Computed values

| Compound | Symmetry | Theory | Remark | Top optical phonon [cm⁻¹] |
|---|---|---|---|---|
| InGaTlSb3 | Cc | r2SCAN meta-GGA | without LO-TO splitting | 203 |